cubic elpasolite Cs2KInCl6, Pb atom occupying an In lattice site, site fraction 1/4; DFT (PBEsol) (remark: doubtful: the moment doesn't fit the electron count, so bands are partly filled on this k-mesh); net spin moment of the cell: 0.733 μB; largest spin moment on one atom: 0.162 μB
HfPtCuIn intermetallic (space group F-43m), (110) surface plane, 9.1 Å thick; DFT-LDA (remark: doubtful); density of states within about 0.2 eV of the Fermi level: 0.571 states/eV per atom
Co2TeO3Cl2, sheet; HISS; electron affinity: 4.76 eV
Y3PtZn3Si2 (yttrium platinum zinc silicide) (space group P-62m); PET-OMAD-S (machine-learned potential); lowest optical phonon at the zone centre (negative if imaginary): 111.3 cm⁻¹